Q: What does HSE06 at r2SCAN's lattice give for H$_{\mathrm{i}}$–Cd$_{\mathrm{In}}$ in cubic InP [F$\bar{4}$3m] (defect charge 0, point group C3v)?
A: The H–P bond length at the defect (64-site supercell, single k-point) is 1.410 angstrom.